Simulation summary

Task: estimate the r²SCAN+rVV10 shifted to the HSE06 gap result for caesium tribromide [Pnma].
Answer: onset of direct absorption at 1 per μm 3.36 eV, calculated onset above band gap 0.09 eV, onset of direct absorption at 10 per μm 3.43 eV, direct absorption at 589 nm 0.00 per μm and efficiency of an ideal solar cell 0.5 μm thick by direct absorption 1.9 %

Task: estimate the r2SCAN meta-GGA result for La3Pt4In4 intermetallic [Immm].
Answer: electrons per atom (filled shells, In 5s) 1.1, band centre from the Fermi level (filled shells, In 5s) -5.97 eV, electrons per atom (filled shells, In 5p) 2.0 and band centre from the Fermi level (filled shells, In 5p) -3.04 eV

Task: estimate the r²SCAN+U result for brannerite-type MnV2O6 [C2/m].
Answer: energy above hull 0.0 meV/atom and density 4.13 g/cm³

Q: What does r2SCAN meta-GGA give for the lithium copper telluride Li3CuTe2 [Ibam]?
A: The distance to the next valence band is 0.04 eV.

Q: What does r2SCAN meta-GGA give for Au13Ga5 intermetallic [Pm]?
A: The states at Fermi level with spin-orbit coupling is 0.24 per eV per atom.

Task: estimate the r2SCAN meta-GGA result for the zirconium zinc nitride Zr2ZnN [Cmcm].
Answer: shear modulus 93.2 GPa, Young's modulus 232 GPa, Poisson ratio 0.24, density 6.97 g/cm³, hydrostatic bulk modulus 149 GPa and universal anisotropy index 0.19

Task: estimate the r²SCAN+rVV10 result for Sc2OBr3 [C2/m].
Answer: calculated band gap 0.68 eV

Q: What does r2SCAN meta-GGA give for the cerium plutonium sulfide Ce4PuS10 [I4/m]?
A: The volume is 23.3 Å³ per atom.